Simulation summary

At the r2SCAN+rVV10 level, H at an interstitial site near the interface between the MoS2 monolayer and its amorphous SiO2 overlayer (depth of 5.1 Å in amorphous SiO2 from interface 2, 1 O neighbor(s) in charge state +1, 1 Si neighbor(s) in charge state -1) (remark: one site in one model; a metastable level in HSE06; its depth differs with its charge; the same calculation in HSE06 missed its lab check) shows a 0/-1 transition energy above the valence-band top of single-layer MoS2 of 1.09 eV.